Calculated properties

V_N–S complex near the SiO2/polar GaN interface, 1.3 Å into the GaN from its (0001) gallium-face interface with SiO2 (interface 1) by HSE06 hybrid DFT (remark: one site in one model; the defect moves or rebonds away from this site; not checked against measurements) -> S binding energy at fixed charge state q = +1 (free-atom reference, positive = bound) 5.08 eV